Simulation summary

clean W(110) surface, reaction HfCp(NMe2)3 → Hf(C5H5)(NMe2)2* + NMe2* (HfCp(NMe2)3 = (cyclopentadienyl)tris(dimethylamido)hafnium) at a full inhibitor layer of butylphosphonic acid (bound by BuPO3H2 → PC4H10O3* + ½ H2; 5.4 per nm²), 10 Pa gas pressure, 1.48 nm² cell by transition-state theory on optB88-vdW//r2SCAN+rVV10 (remark: not checked against measurements; a surface atom is drawn up, over an unknown barrier; from a constrained structure, not a true saddle; with estimated vibrations) -> log k (base 10, k in s⁻¹) for the surface reaction from the adsorbed state at 250 °C -84.4
pristine TiN(100), reaction [C4H9S]* + Mo(C6H6)2 → [C4H9S]Mo(C6H6)* + C6H6 at a full inhibitor layer of butanethiol (bound by BuSH → C4H9S* + ½ H2; 5.6 per nm²), less one molecule per cell,, 10 Pa gas pressure, 1.78 nm² cell by transition-state theory on rev-vdW-DF2//r2SCAN+rVV10 (remark: not checked against measurements; from a constrained structure, not a true saddle; the reference layer relaxed to a lower form; with estimated vibrations) -> log k (base 10, k in s⁻¹) for the surface reaction from the adsorbed state at 250 °C -23.8
methylated a-SiO2 representing SiOCH, with surface densities of 2.8 nm⁻² for Si-CH3 and 1.4 nm⁻² for OH, reaction Ru(acac)2(CO)2 → Ru(acac)2(CO)* + CO (Ru(acac)2(CO)2 = bis(acetylacetonato)dicarbonylruthenium) at a full inhibitor layer of (dimethylamino)trimethylsilane (bound by SiMe3(NMe2) + H* → SiC3H9* + C2H7N; 0.7 per nm²), 10 Pa gas pressure, 1.45 nm² cell by transition-state theory on HSE06-D3(BJ)//r2SCAN+rVV10 (remark: not checked against measurements; one patch of a glass that a learned potential made; the slab may have a lower form; with estimated vibrations) -> log k (base 10, k in s⁻¹) for the surface reaction from the adsorbed state at 250 °C -7.2
amorphous Al2O3 with 7.2 OH/nm², reaction O-H* + MoO2Cl2 → O-MoO2Cl* + HCl at a full inhibitor layer of ethanol (bound by EtOH + OH* → C2H5O* + H2O; 5.4 per nm²), 10 Pa gas pressure, 1.11 nm² cell by transition-state theory on rev-vdW-DF2//r2SCAN+rVV10 (remark: not checked against measurements; one patch of a glass that a learned potential made; the slab has a lower form; with estimated vibrations) -> log k (base 10, k in s⁻¹) for the surface reaction from the adsorbed state at 400 °C 8.7
β-Si3N4(0001) surface with OH and NH densities of 6.0 and 6.0 nm⁻², respectively, reaction [C4H12NSi]* + Ru(tmm)(CO)3 → [C4H12NSi]Ru(tmm)(CO)2* + CO (Ru(tmm)(CO)3 = tricarbonyl(trimethylenemethane)ruthenium) at a full inhibitor layer of bis(dimethylamino)dimethylsilane (bound by SiMe2(NMe2)2 + H* → SiC4H12N* + C2H7N; 2.0 per nm²), less one molecule per cell,, 10 Pa gas pressure, 1.50 nm² cell by transition-state theory on ωB97M-V//r2SCAN+rVV10 (remark: not checked against measurements; an unconfirmed saddle; the slab has a lower form; with estimated vibrations) -> log k (base 10, k in s⁻¹) for the surface reaction from the adsorbed state at 250 °C -10.2
amorphous HfO2 with 6.7 OH per nm², reaction [C6H13S]* + HfCl4 → Cl* + [C6H13S]HfCl3 at a full inhibitor layer of hexanethiol (bound by HexSH + OH* → C6H13S* + H2O; 4.2 per nm²), less one molecule per cell,, 1.19 nm² cell, gas at 10 Pa by transition-state theory on HSE06-D3(BJ)//r2SCAN+rVV10 (remark: not checked against measurements; a lower path may exist; from a constrained structure, not a true saddle; one patch of a glass that a learned potential made; the products lie above the transition state; the top may be a constrained point on the way into the layer; with estimated vibrations) -> log k (base 10, k in s⁻¹) for the surface reaction from the adsorbed state at 250 °C -1.2
clean Cu(111) surface, reaction Ru(EtCp)2 → Ru(EtCp)* + EtCp* (Ru(EtCp)2 = bis(ethylcyclopentadienyl)ruthenium) at a full inhibitor layer of benzenethiol (bound by PhSH → C6H5S* + ½ H2; 5.4 per nm²), less one molecule per cell,, 10 Pa gas pressure, 1.48 nm² cell by transition-state theory on rev-vdW-DF2//r2SCAN+rVV10 (remark: not checked against measurements; a surface atom is drawn up, over an unknown barrier; from a constrained structure, not a true saddle; with estimated vibrations) -> log k (base 10, k in s⁻¹) for the surface reaction from the adsorbed state at 250 °C -21.3
Si(100)-(2×1), with one H on each dimer atom, reaction Si-H* + MoO2Cl2 → Si-Cl* + MoHO2Cl at a full inhibitor layer of butylphosphonic acid (bound by BuPO3H2 + H* → PC4H10O3* + H2; 5.1 per nm²), 1.18 nm² cell, gas at 10 Pa by transition-state theory on HSE06-D3(BJ)//r2SCAN+rVV10 (remark: not checked against measurements; a higher saddle may lie on the way; from a constrained structure, not a true saddle; the true top may be higher; with estimated vibrations) -> log k (base 10, k in s⁻¹) for the surface reaction from the adsorbed state at 400 °C -4.4
amorphous WO3 with 4.1 OH/nm² (model of the native oxide on W), reaction HfCp(NMe2)3 → Hf(C5H5)(NMe2)2* + NMe2* (HfCp(NMe2)3 = (cyclopentadienyl)tris(dimethylamido)hafnium), 10 Pa gas pressure, 1.46 nm² cell by transition-state theory on HSE06-D3(BJ)//r2SCAN+rVV10 (remark: r2SCAN+rVV10 missed its lab check on sticking probabilities; one patch of a glass that a learned potential made; with estimated vibrations) -> log k (base 10, k in s⁻¹) for the surface reaction from the adsorbed state at 250 °C 12.0
amorphous TiO2 with 4.1 OH per nm², reaction O-[C3H9Si]* + Ru(EtCp)2 → O-Ru(EtCp)* + [C3H9Si]EtCp (Ru(EtCp)2 = bis(ethylcyclopentadienyl)ruthenium) at a full inhibitor layer of (dimethylamino)trimethylsilane (bound by SiMe3(NMe2) + H* → SiC3H9* + C2H7N; 3.4 per nm²), less one molecule per cell,, 1.46 nm² cell, gas at 10 Pa by transition-state theory on optB88-vdW//r2SCAN+rVV10 (remark: not checked against measurements; one patch of a glass that a learned potential made; with estimated vibrations) -> log k (base 10, k in s⁻¹) for the surface reaction from the adsorbed state at 250 °C -27.1
bare Mo(110), reaction Mo(NtBu)2(NMe2)2 → Mo(NtBu)(NMe2)2* + NtBu* (Mo(NtBu)2(NMe2)2 = bis(tert-butylimido)bis(dimethylamido)molybdenum) at a full inhibitor layer of trimethoxy(propyl)silane (bound by Si(nPr)(OMe)3 → SiC5H13O2* + CH2O* + ½ H2; 2.0 per nm²), 1.54 nm² cell, gas at 10 Pa by transition-state theory on rev-vdW-DF2//r2SCAN+rVV10 (remark: not checked against measurements; from a constrained structure, not a true saddle; its electronic state is in doubt; with estimated vibrations) -> log k (base 10, k in s⁻¹) for the surface reaction from the adsorbed state at 250 °C -57.5
clean Ru(0001) surface, reaction Hf(OtBu)4 → Hf(OtBu)3* + OtBu* (Hf(OtBu)4 = tetrakis(tert-butoxo)hafnium) at a full inhibitor layer of butanal (bound by butanal → C4H7O* + ½ H2; 3.8 per nm²), less one molecule per cell,, 10 Pa gas pressure, 1.57 nm² cell by transition-state theory on optB88-vdW//r2SCAN+rVV10 (remark: not checked against measurements; an unconfirmed saddle; the inhibitors move aside, over an unknown barrier; with estimated vibrations) -> log k (base 10, k in s⁻¹) for the surface reaction from the adsorbed state at 250 °C -11.4
hydroxylated monoclinic ZrO2(-111), with 4.5 bridging OH per nm², reaction MoCl5 → MoCl4* + Cl* at a full inhibitor layer of acetylacetone (enol) (bound by Hacac + OH* → C5H7O2* + H2O; 3.0 per nm²), 1.33 nm² cell, gas at 10 Pa by transition-state theory on optB88-vdW//r2SCAN+rVV10 (remark: not checked against measurements; an unconfirmed saddle; the adsorbed precursor is ionized, so this holds only at about one per cell; with estimated vibrations) -> log k (base 10, k in s⁻¹) for the surface reaction from the adsorbed state at 400 °C 3.5
Si0.5Ge0.5(100)-(2×1) with the dangling bond of each dimer atom saturated by one H, reaction AsH3 → AsH2* + H* (opening one of the surface's Si-Ge bonds), 10 Pa gas pressure, 1.22 nm² cell by transition-state theory on rev-vdW-DF2//r2SCAN+rVV10 (remark: this method missed its lab check on sticking probabilities; one random arrangement of the alloy) -> log k (base 10, k in s⁻¹) for the surface reaction from the adsorbed state at 250 °C -4.9
clean Pt(111) surface, reaction Hf(MeCp)2Me2 → Hf(MeCp)2Me* + Me* (Hf(MeCp)2Me2 = dimethylbis(methylcyclopentadienyl)hafnium), 10 Pa gas pressure, 1.07 nm² cell by transition-state theory on optB88-vdW//r2SCAN+rVV10 (remark: r2SCAN+rVV10 missed its lab check on sticking probabilities; a lower, reacted state exists; its electronic state is in doubt; with estimated vibrations) -> log k (base 10, k in s⁻¹) for the surface reaction from the adsorbed state at 250 °C 10.4
bare C54-TiSi2(001), reaction [C4H12NSi]* + Hf(NMe2)4 → NMe2* + [C4H12NSi]Hf(NMe2)3* (Hf(NMe2)4 = tetrakis(dimethylamido)hafnium) at a full inhibitor layer of bis(dimethylamino)dimethylsilane (bound by SiMe2(NMe2)2 → SiC4H12N* + C2H6N*; 1.3 per nm²), 1.57 nm² cell, gas at 10 Pa by transition-state theory on rev-vdW-DF2//r2SCAN+rVV10 (remark: not checked against measurements; from a constrained structure, not a true saddle; other bonds change too; the slab has a lower form; with estimated vibrations) -> log k (base 10, k in s⁻¹) for the surface reaction from the adsorbed state at 250 °C -27.6